DFT results

compound	space group	system	theory	result
WMoO6	Imma	at 1.5 GPa	r2SCAN	longest distance from Mo to its first shell of neighbours 1.893 Å; change in volume -1.126 %
Mo<sub>2</sub>WTaSe<sub>8</sub>	Cm	+2.25% axial strain in the [001] direction	PBE+D3(BJ)	longest distance from Mo to its first shell of neighbours 2.561 Å; mean transverse strain -0.385 %